Simulation summary

Compound & Symmetry & System & Theory & Remark & Isotropic ¹¹⁵In hyperfine coupling a [MHz] & Axial ¹¹⁵In hyperfine coupling b (A∥ = a + 2b) [MHz] \\
\hline
IGZO & P2/m, monoclinic & substitutional Rh impurity at the Ga site, Ga and Zn ordered in rows, charge -1, spin 1/2, about Cs symmetry, nucleus: In with 6 O at 2.15 to 2.23 Å, 3.63 Å from the atom with the most spin, mean of 2 alike & r2SCAN on HSE06 geometries & the isotropic part lacks core polarization & -10.1 & 0.30 \\
bixbyite In2O3 & Ia-3 & C on O's site next to F on O's site, charge 0, spin 1/2, about C1 symmetry, nucleus: In with 1 C at 2.11 Å and 4 O at 2.14 to 2.28 Å, 2.11 Å from the atom with the most spin & HSE06 & this charge is never the stable one; the isotropic part lacks core polarization & -250 & 10.0 \\
zinc-blende indium phosphide & F-43m, cubic & substitutional Fe impurity at the In site, charge -1, spin 2, about D2d symmetry, nucleus: In with 4 P at 2.56 Å, 8.34 Å from the atom with the most spin, mean of 8 alike & r2SCAN on HSE06 geometries & the isotropic part lacks core polarization; in a test radical the isotropic part was over 25% off the all-electron value & 2.26 & 0.13 \\
monoclinic hafnium oxide & - & complex formed by a substitutional In impurity at the Hf site and a substitutional N impurity at the O site, charge +1, spin 1/2, on the O site with 3 Hf at a mean 2.08 Å, about C1 symmetry, nucleus: In with 6 O at 2.09 to 2.31 Å, part of the defect, 3.1 Å from the atom with the most spin & DD-PBE0 on HSE06 geometries & the isotropic part lacks core polarization & 1.47 & 0.45 \\